Computed values

According to rev-vdW-DF2, the reaction Si3H8* → SiH3SiH2* + SiH3* on Co/Si-terminated CoSi(100) precovered with 3.4 CH2CHCH2 per nm² (1.17 nm² cell) (remark: the barrier may be far too high, as the path may not begin at the reactant's lowest pose; the layer rearranges into a higher form than its reference, and a lower one may exist; a lower path, on which other bonds change too, may exist) has a transition-state Si–Si bond length for the bond being broken of 3.55 angstrom, an absolute value of the transition-state imaginary frequency, frozen slab of 135 cm-1, a transition-state net Bader charge of the adsorbate of -0.02 e and a change in forward activation energy on including zero-point energy of -0.01 eV. At the rev-vdW-DF2 level, the reaction Si2H6* → 2 SiH3* on Si-terminated IrSi(011) (axes b < a < c) precovered with 7.6 Si per nm² (1.57 nm² cell) shows a transition-state Si–Si bond length for the bond being broken of 2.47 angstrom, an absolute value of the transition-state imaginary frequency, frozen slab of 159 cm-1, a transition-state net Bader charge of the adsorbate of 0.00 e and a change in forward activation energy on including zero-point energy of -0.03 eV.